Computed values

Within r2SCAN+rVV10, cubic CdSe(100)/hexagonal CdS(10-10) is found to have a W_sep of 0.481 J/m2, a minimum distance across the interface d_min of 2.55 angstrom and an interface dipole (ID) of -0.361 eV.